Simulation summary

bilayer of α-In2Se3-type Al2Te3 (fourfold side up) on α-In2Se3-type Al2Te3 (fourfold side down) in AbBcA BcAaB stacking, anion positions in capital letters, lowest atomic plane first; optB86b-vdW (remark: not checked against measurements); rigid-layer shear mode frequency 13.6 cm⁻¹; interlayer breathing mode of rigid layers 21.1 cm⁻¹